Tl2HfCl4IBr (Cm) by hybrid DFT (HSE06) (remark: doubtful: it includes the strain energy of another functional's geometry) → mixing energy relative to Tl₂HfCl₄Br₂ and Tl₂HfCl₄I₂ in the C2/m structure 0.906 meV atom⁻¹